First-principles data

Task: estimate the HLE16 result for neutral V(Al) (site 4 of 4) in ordered Sc0.5Al0.5N [Pm, #6] (32-atom supercell).
Answer: computed largest eigenvalue gap in the neighborhood of the Fermi level 1.376 eV and computed gap between the highest occupied and lowest unoccupied levels 0.209 eV

Task: estimate the optB88-vdW result for the (100) surface of CaScTaIr2 [I-4m2] (6.5 Å film) (remark: doubtful: it includes the strain energy of another functional's geometry).
Answer: surface energy σ 1.75 J/m2

Q: What does DFT-LDA give for the Ag4Au3Sn2 (100) surface [C2/m, #12] (film thickness 8.9 Å)?
A: The work function Φ is 4.75 eV.

Q: What does r2SCAN meta-GGA give for the Ca9In4 (101) surface [I4/m, #87] (film thickness 9.8 Å)?
A: The average nearest-neighbor distance ⟨d_NN⟩ is 3.182 Å, the distance between the top and bottom atomic planes of the slab is 8.440 Å and the closest atom–atom distance is 3.101 Å.

Q: What does r2SCAN+rVV10 give for Mn(Ge) in pyrochlore indium digermanate (1 out of 8) (remark: doubtful: it includes the strain energy of another functional's geometry)?
A: The substitution energy E_sub is -0.63 eV.

Task: estimate the DFT (PBEsol) result for the (101) surface of MgSc4Al5 [P4/mmm] (9.3 Å film).
Answer: N(E) within ~0.2 eV of E_F 0.899 states/eV per atom

Task: estimate the r2SCAN meta-GGA result for HfIr2Sb2Zr [P-42m, #111].
Answer: Debye temperature derived from elastic moduli 292.5 K

Q: What does DFT (PBEsol) give for In(Pt) in Al3Pt2 [P-3m1, #164] (8.33% In-doped)?
A: The N(E) within ~0.4 eV of E_F is 0.186 states/eV per atom.